Crystal  Symmetry  System  Theory  Remark  Result
transition state in the aqueous cleavage of the Si-Si bond of SiH(GeH3)(SiH3)-SiH3 (a cluster model of SiGe) by water  -  3 further explicit waters, in pure water, direct path with no adduct; at this point: Si-O forms, Si-Si breaks and 4 H transfers  B3LYP-D4/C-PCM  -  Si-Si distance (bond to the leaving group) 3.596 Å; magnitude of the imaginary frequency 589 cm-1; Si-O distance (forming bond) 1.702 Å; angle between the forming bond and the bond to the leaving group 170 degrees
LiAl$_3$  #221  vacancy-mediated Al self-diffusion jump, 2.83 Å jump with fractional vector 0, 0.5, 0.5  PBEsol + a wind-force scattering model  the same calculation in r2SCAN missed its lab check  electron-wind coefficient K, the wind's effective charge times the resistivity (negative if pushed along the electron flow) (current along the jump) -126 μΩ cm
near-interfacial V_O defect with one F atom added, a-HfO$_2$ on a-SiO$_2$  -  0.3 Å into the amorphous HfO2 from interface 1  HISS  one site in one model; a lower structure may be missing; its depth differs with its charge; not checked against measurements  passivation reaction energy (negative if exothermic) exchanging atoms with F2 molecules (Fermi level at mid-gap of amorphous HfO2) -5.09 eV; passivation reaction energy (negative if exothermic) from HF, releasing 1/2 H2 (Fermi level at mid-gap of amorphous HfO2) -2.05 eV
gaseous Ru(OMe)2  -  name: dimethoxoruthenium  ωB97M-V without VV10//ωB97X-D3(BJ)  -  dipole moment 1.43 D
InGaZnO$_4$ quenched into the amorphous state at 270 K ps⁻¹  -  Ga atom (bonded to 4 O; 3.58 Å from the defect) at an O vacancy holding one H (charge +1; as H on metal; the missing O was bonded to 1 In, 1 Ga and 1 Zn; nearest metals Ga at 2.0 Å, In at 2.1 Å, Zn at 2.7 Å, In at 3.1 Å and Ga at 3.4 Å)  LAK on r2SCAN geometries  such values missed their lab check; a learned potential made the glass  quadrupole coupling C_Q of ⁷¹Ga 11.9 MHz
freestanding (01$\bar{1}$2)-oriented α-Al$_2$O$_3$ (corundum structure, R$\bar{3}$c) film 8 cation layers thick  -  indexed on a 4.8 × 4.8 × 13.0 Å cell, with 2 H2O taken up on each face per 24 Å² cell  r2SCAN+rVV10  not checked against measurements; sensitive to the arrangement of H; the k-mesh can miss a band edge  electron affinity (from the bulk band edge, mean of both faces) -0.41 eV
gaseous Mo(OH)2⁺  -  cation of: dihydroxomolybdenum  ωB97M-V//ωB97X-D3(BJ)  -  ground-state spin multiplicity 4
Mg at the Σ5 (310)[001] symmetric tilt grain boundary of Cu (fcc)  -  substituting for Cu, 1.24 solute atoms per nm²  LAK + Landauer transport  the same calculation in r2SCAN missed its lab check on pure metals' clean boundaries; may not be converged  specific resistance added to the clean boundary's -0.006 fΩ m²; specific resistance 0.151 fΩ m²; mean electron reflection probability 14.7 %; Landauer conductance per area 0.9737 ×10¹⁵ S/m²